First-principles data

Within DFT (PBEsol), InGaS3 (P61) (+1% biaxial strain in the (0001) plane) is found to have a hole effective mass (harmonic mean over directions) of 1.685 m_e, an E(ε) − E(0) of 0.581 meV per atom and an average in-plane stress (σxx + σyy)/2 (tensile > 0) of 0.542 GPa.